With r2SCAN+rVV10, we obtain for NaSnCl₃ (No. 33) a hydrostatic piezoelectric coefficient d_h of 31.1 pC/N, a lowest eigenvalue of the piezoelectric strain tensor d_3jk (field along polar axis 3) of -9.9 pC/N, a highest piezoelectric charge constant in shear of 43.5 pC/N and a maximum thickness-shear mode (TSM) coupling k² of 10.9 %. With r2SCAN+D4, we obtain for GaTeCl (No. 58) an electric field gradient V_zz at the Cl site of 17.37 10²¹ V/m², an EFG asymmetry parameter η at Cl of 0.00, a ³⁵Cl NQR frequency of 17.15 MHz and a ³⁵Cl quadrupolar coupling constant C_Q of 34.31 MHz. With DFT (r2SCAN), we obtain for YInP₂Se₆ (No. 4) a static k value of 15.7. With a calculation of effective masses (r2SCAN on HSE06's structure, without spin-orbit coupling), we obtain for Zn4TeO7 (F-43m) an average hole effective mass of 3.88 m_e, an electron effective mass for density of states calculations of 0.15 m_e, an electron effective mass in the lightest direction of 0.17 m_e, a m*_e along the heaviest axis of 0.17 m_e, a CB to CB+1 separation ΔE at the CBM k-point of 5.00 eV and a hole DOS mass of 20.70 m_e. With hybrid DFT (HSE06), we obtain for ThTi₂O₆ (No. 12) a clamped-ion dielectric permittivity ε(∞) of 4.60, a frequency of the lowest Γ-point optical mode of 112 1/cm and a maximum phonon frequency ω_max at Γ (with NAC) of 834 1/cm. Calculations on ZnGaSe₂ (No. 156) with r2SCAN+D4, averaged at 300 K yield an average hole effective mass of 0.53 m_e. With PBEsol, with HSE06's band energies, we obtain for 6H-PbI₂ (No. 156) an acoustic phonon contribution to electron resistivity (to the nearest 5%) of 0.0 % and a basal-plane electron mobility of 55 cm2/V·s. With DFT-PBEsol, we obtain for Pt₅HgAs (No. 123) a resistivity of a square wire of width 8 nm at 300 K of 31.0 μΩ·cm. Calculations on NaNbS₃ (No. 33) with r2SCAN+rVV10 yield a formation energy with respect to competing phases of 100 meV/atom. With DFT (r2SCAN), we obtain for K₂LiNbO₄ (No. 38) a crystallographic density D_x of 3.25 g/cc, a formation energy with respect to competing phases of 140 meV/atom and an E_coh per atom of 4.97 eV atom⁻¹. With optB86b-vdW, we obtain for P₂S (No. 152) a formation energy per atom of 0.03 eV atom⁻¹. When P4S2 (phase not stated) is measured, the formation enthalpy is -104 kJ/mol (298 K). With DD-r2SCANH, we obtain for CaSc₂O₄ (No. 62) a theoretical E_gap of 6.23 eV.